r2SCAN+U run on ordered CeI1.5Cl1.5 in P-6, no. 174 finished: Ce 5d electron count per atom (filled states) = 1.6, Ce 4f electron count per atom (filled states) = 1.2, barycentre of the filled part of the Ce 4f band referenced to the valence band edge Ev = -0.23 eV, I 5p electron count per atom (filled states) = 5.2, barycentre of the filled part of the I 5p band referenced to the valence band edge Ev = -1.49 eV, Cl 3p electron count per atom (filled states) = 5.4
r²SCAN run on MgTaF6 in P-1 finished: average volume per atom = 13.9 Å3/atom
r2SCAN+U run on SmMn2O5 in Pbam (remark: 4f levels left out) finished: calculated band-gap energy = 1.80 eV
r²SCAN run on Na2AgNbS4 in I-42m, no. 121 finished: energy above the hull (EAH) = 40 meV atom⁻¹, E_coh per atom = 3.94 eV/atom, D_calc = 3.62 g/cm3
r2SCAN+rVV10 run on SrCaNi in P21/m finished: bulk modulus −V(∂P/∂V) = 10.2 GPa
r2SCAN+rVV10 run on KNa4SnSb3 in P21/c, no. 14 finished: average volume per atom = 30.6 Å3/atom
r2SCAN+U run on Mg6CoVO8 in P4/mmm, no. 123 finished: conduction-band effective mass = 13.00 m0
r2SCAN with spin–orbit coupling run on C6H4F2O in P212121 finished: valence-band spin splitting = 0.00 meV, magnitude of the conduction-band spin splitting = 0.00 meV
r²SCAN run on LaRh2As2 in C2/m finished: mean atoms-in-molecules (AIM) basin volume for La = 21.6 Å3, mean atoms-in-molecules (AIM) basin volume for Rh = 18.4 Å3, mean atoms-in-molecules (AIM) basin volume for As = 19.2 Å3
r2SCAN+U run on NiInGaF6 in P312 finished: effective DOS Nv (T = 300 K) = 5.4e+19 cm⁻³, energy separation to the next valence band of the same spin = 1.79 eV, magnitude of the VBM offset between spin channels = 0.09 eV
r2SCAN+rVV10 run on K2MgSnCl6 in P21/c, no. 14 finished: K 3p electron count per atom (filled states) = 6.0, barycentre of the filled part of the K 3p band referenced to the valence band edge Ev = -12.26 eV, Sn 5s electron count per atom (filled states) = 1.9, barycentre of the filled part of the Sn 5s band referenced to the valence band edge Ev = -4.29 eV, Sn 5p electron count per atom (filled states) = 1.3, Cl 3p electron count per atom (filled states) = 5.7
r2SCAN+U+rVV10 run on FePdBr4 in I-4, no. 82 finished: average volume per atom = 28.1 Å3/atom
r2SCAN+U+rVV10 run on CrF4 in P21/c finished: shear modulus G = 29.0 GPa, Young's modulus of elasticity = 68.5 GPa, ν = 0.18, D_calc = 3.69 g/cm3, bulk modulus −V(∂P/∂V) = 31.0 GPa, universal elastic anisotropy (AU) = 3.2; vs lab value: CrF4 (amorphous): density 2.89 g/cm³
r²SCAN run on TiNbMn2 in P4/mmm finished: saturation magnetization = 0.13 T, spin polarisation at the Fermi level = -52 %
r²SCAN run on Sr2IrPdGa4 in Amm2, no. 38 finished: Ir 5d electron count per atom (filled states) = 8.2, centroid of the occupied Ir 5d PDOS (EF = 0) = -2.64 eV, Pd 4d electron count per atom (filled states) = 9.3, centroid of the occupied Pd 4d PDOS (EF = 0) = -3.57 eV, Ga 4s electron count per atom (filled states) = 1.3, centroid of the occupied Ga 4s PDOS (EF = 0) = -6.37 eV
r²SCAN run on Zr6Fe16Si7 in I4/mmm finished: fractional change in magnetic moment per fractional change in volume = 1.41, bulk modulus −V(∂P/∂V) = 138 GPa
r²SCAN run on Mg6GaSi in Amm2, no. 38 finished: average volume per atom = 20.2 Å3/atom
r2SCAN+U run on Cu3TiO4 in P2/m, no. 10 finished: average volume per atom = 11.5 Å3/atom
r²SCAN run on Zr3Fe8Sn in R3m, no. 160, tin-119 Mössbauer spectra finished: isomer shift at Sn nuclei (CaSnO3 or SnO2 standard) = 1.41 mm/s, Sn quadrupole splitting = 0.13 mm/s, principal EFG component Vzz at the Sn site = -1.60 ×10²¹ V/m², (Vxx − Vyy)/Vzz at the Sn site = 0.00
r2SCAN+rVV10 run on CsK2IrO2 in Pnnm, no. 58 finished: nearest-neighbour Ir–O distance = 1.88 Å, nearest-neighbour K–O distance = 2.55 Å, nearest-neighbour Cs–O distance = 3.24 Å
r²SCAN run on MnPd6Zn3 in P21/m, no. 11 finished: net spin moment = 0.00 μB per atom
r²SCAN run on Ba3Pd2Pt7 in R-3m finished: ħω_p = 2.83 eV, rms band velocity at the Fermi level = 3.52 ×10⁵ m/s, ρ·λ = 24.0 ×10⁻¹⁶ Ω m², lowest plasma frequency ωp = 1.26 eV, largest intraband plasma frequency = 3.35 eV, ρ × λ (best axis) = 17.5 ×10⁻¹⁶ Ω m²
r2SCAN with spin–orbit coupling run on (NH4)2HPO4 in P21/c, no. 14 finished: valence-band spin splitting = 0.00 meV, α (VB spin splitting) = 0.00 eV Å, magnitude of the conduction-band spin splitting = 0.00 meV, conduction-band spin-splitting constant α = 0.00 eV Å
r2SCAN+rVV10 run on BaLa2PtTe5 in P4/mbm, no. 127 finished: average volume per atom = 33.2 Å3/atom